| Crystal | Space group | Method | Result |
|---|---|---|---|
| Rb2MgSiS4 | I-42d | hybrid DFT (HSE06) | calculated direct gap E_g^dir 3.77 eV |
| LiPr2S2F3 | Immm | DFT (r2SCAN) | enthalpy of formation -3.22 eV per atom |
| Tl3Zn2F7 | I4/mmm | DFT (r2SCAN) | cell volume per atom 15.6 Å^3/atom |
| La4Cd2As5 | P-3m1 | DFT (r2SCAN) | modulus of rigidity 36 GPa; modulus of elasticity 92 GPa |